Calculations on H3PO4-mediated In–N bond scission in the InN model cluster In(OH)F(H2O)-NHIn(OH)2(H2O) in water (explicit solvation by 3 further H2O, 1 mol dm⁻³ etchant, mechanism in which the metal first coordinates the new ligand) with ωB97M-V/SMD//B3LYP-D4 (remark: this method missed its lab check; the metal has fewer neighbors than in many solids, so may react far more easily than its film; the metal may hold too few waters; ωB97M-V's barriers on metals are below measured ones; forms with a further bridge, which can be much lower, were left out) yield an in vacuo electronic energy contribution to the free energy of activation at 25 °C of 20.2 kJ/mol, a continuum solvation contribution to the Gibbs energy of activation at 25 °C of 44.3 kJ/mol, a zero-point component ΔE_ZPE of the Gibbs activation energy at 25 °C of 6.2 kJ/mol, a ΔH_therm contribution to ΔG‡(25 °C) of -4.9 kJ/mol and a ΔG‡ − ΔH‡ at 25 °C (entropic term, −TΔS‡) of 10.9 kJ/mol.
Calculations on the recoil ejection of Br from the surface of surface obtained by adding 2.2 Br atoms per nm² to bare Al(110) (kick along the outward normal to the Br atom, which has 1 Br-Al bond to the surface and is outermost, 0.90 nm² cell at 0 K, one trajectory after a recoil of 3.346 eV, the departing fragment being the kicked atoms with any ligands that hung on them, less any that have broken away) with r²SCAN molecular dynamics yield a maximum decelerating force on the outgoing fragment of 2.08 eV/Å and a fragment rise at F_max of 1.66 Å.
Calculations on surface AlH(CH3)2 splitting into AlH(CH3) and CH3, all adsorbed, on Al/Ni-terminated NiAl(110) precovered with 3.2 CH2CHCH2 per nm² (0.94 nm² surface supercell) with optB88-vdW//rev-vdW-DF2 (remark: this method puts whole depositions too far uphill) yield a ΔE_rxn (species adsorbed separately) of 0.21 eV.
Calculations on the etch step H(g) → H (on the site's own Si), with the surface's Si-C parted (the first reaction of H• near the Si-O back bond of (*CH2)2(*O)SiF; CH2 in place of two of the site's O neighbours) on SiO2(101) surface in the α-cristobalite phase with a silanol number of 4.9 OH/nm² (single silanols) (1.63 nm² supercell) with RPBE//r²SCAN+rVV10 (remark: not checked against measurements) yield an energy of adsorption before reaction (negative = favourable) of -0.02 eV and a ΔE (separated reactants → product) of 0.39 eV.
Calculations on gaseous Ti(NHMe)4 (name: tetrakis(methylamido)titanium) with G0W0@ωB97X-D3(BJ)//ωB97X-D3(BJ) (remark: not checked against measurements) yield a binding energy of occupied level 7, counted from the highest, with levels of like energy grouped of 14.4 eV, a binding energy of occupied level 8, counted from the highest, with levels of like energy grouped of 15.5 eV, a binding energy of occupied level 9, counted from the highest, with levels of like energy grouped of 15.7 eV, a binding energy of occupied level 10, counted from the highest, with levels of like energy grouped of 21.0 eV and a binding energy of occupied level 11, counted from the highest, with levels of like energy grouped of 26.1 eV.
Calculations on pyridine adsorbed on bare tetragonal SrTiO3(001), SrO-ended (0.83 intact molecules per nm²) with r²SCAN+rVV10 (remark: the real surface's reconstruction is left out) yield a total Bader charge summed over the adsorbate atoms, net of nuclear charge of -0.03 e and a change in vacuum level on adsorption of -0.30 eV.
With r²SCAN-D4//ωB97X-D3(BJ), we obtain for the gas-phase reaction MoOF4 + (CH3)3CNH2 → MoO((CH3)3CNH)F3 + HF (remark: the same calculation in ωB97M-V missed its lab check on activation energies) an enthalpy of activation at 298 K (singlet pathway, from separated reactants) of 18.9 kJ/mol.
Calculations on the reaction H* + H* → H2(g) (recombinative desorption) at two bonded surface atoms (Al-H and As-H) on AlAs(110), otherwise clean (1.36 nm² surface cell) with rev-vdW-DF2//r²SCAN+rVV10 (remark: r2SCAN+rVV10 missed its lab check on barriers; a higher saddle may lie on the way) yield an Ea of 1.11 eV and a reverse energy barrier from the product state before desorption of 1.05 eV.
Calculations on the gas-phase ion-pair formation e⁻ + Ta(NtBu)(NH2) → Ta(NtBu)⁺ + NH2⁻ + e⁻ with CCSD(T)//ωB97X-D3(BJ) (remark: not checked against measurements; spin-contaminated; a ground state's spin is unsure) yield a minimum energy thermochemically required for the reaction at 0 K of 10.34 eV.
With optB88-vdW//rev-vdW-DF2, we obtain for the reaction Cu(acac)2(g) + Si2H6(g) → Cu(s) + 2 SiH3OC(CH3)(CHC(CH3)(O))(g) (acac: acetylacetonate) (remark: this method missed its lab check, putting depositions too far uphill) a ZPE-uncorrected reaction energy (electronic energies only) of -1.65 eV, a Gibbs free energy of reaction at 200 °C and 1 bar partial pressure of each gas of -1.58 eV, a Gibbs free energy of reaction at 300 °C and 1 bar partial pressure of each gas of -1.58 eV and a Gibbs free energy of reaction at 400 °C and 1 bar partial pressure of each gas of -1.57 eV.
With TASK on r²SCAN+rVV10 geometries, we obtain for a tetragonal P4mm PbZr0.5Ti0.5O3(001) ferroelectric capacitor with Au(001) electrodes under short-circuit boundary conditions (16 cation planes thick, ending in (Zr,Ti)O2 below and PbO above, ordered alloy, fcc Au strained to fit the film, abrupt single-domain model, polarized toward the top interface) (remark: not checked against measurements; sensitive to the k-mesh) an out-of-plane electric field in the film (negative when opposite to the polarization) of -4.1 MV/cm.
Calculations on a Ge vacancy near the SiO2/relaxed Si0.25Ge0.75(001) interface (z = 9.0 Å into Si0.25Ge0.75, with z = 0 at interface 2, site surrounded by 3 Ge and 1 Si nearest neighbours) with DFT-HSE06 (remark: one site in one model; this method missed its lab check) yield an A_iso(73Ge) of the atom with the highest spin population, q = +1 of -142.8 MHz.